Calculated properties

compound & space group & system & functional & remark & result & experiment \\
\hline
Sc2AsPO6 & R3m & - & DFT-PBEsol & - & bulk elastic modulus 91 GPa & - \\
Sc2Se3 (scandium sesquiselenide) & #71 & -0.5% strain applied along the [010] axis & revM06 & - & calculated lowest direct band-gap energy E_dir 3.832 eV & unstrained Sc2Se3 (Fddd): band gap = 2.13 eV \\
Ca3SnF2 & #63 & (001)-plane biaxial strain: +1.6%, cell clamped out of plane & DFT (r2SCAN) & - & E_strained − E_unstrained 3.466 meV/atom; average in-plane normal stress (+ tensile, − compressive) 1.464 GPa & - \\
BaSrZnSeO6 & #216 & - & DFT-PBEsol & - & average volume per atom 12.0 A^3/atom & - \\
FeCu2Sn4 & #139 & - & PET-OMat-S (machine-learned potential) & without LO-TO splitting & highest-frequency Γ mode without LO–TO splitting 166 cm-1 & - \\
TaRu5 & P-62m & - & DFT-PBEsol & - & lowest zone-centre optic mode frequency (negative when imaginary) 138.1 cm-1 & - \\
PbVAsO6 & #149 & - & DFT (r2SCAN) & without LO-TO splitting & highest-frequency Γ mode without LO–TO splitting 725 cm-1 & - \\
BaSrGa2Sn2 & #99 & - & SevenNet-0 (machine-learned potential) & - & elastic modulus C44 3.17 GPa; isotropic Poisson ratio (VRH) 0.432; vL (polycrystal) 2.695 km s⁻¹; polycrystalline shear wave velocity 0.935 km s⁻¹; Debye temperature from elastic constants 100.9 K & - \\
zinc-blende mercury(II) selenide & - & +2% (110) biaxial strain & DFT-PBEsol & - & E_strained − E_unstrained 5.307 meV/atom; average in-plane normal stress (+ tensile, − compressive) 1.493 GPa & - \\
HfAuIn & #216 & - & LAK & - & directional harmonic mean hole mass ⟨1/mh*⟩⁻¹ 0.522 m_0 & - \\
rutile iridium(IV) oxide & - & - & SCAN+rVV10 & - & DOS near EF (about ±0.2 eV) 0.470 states/eV per atom & - \\
Y4Au3Li & #123 & - & HSEsol & - & calculated bandgap 0.00 eV & - \\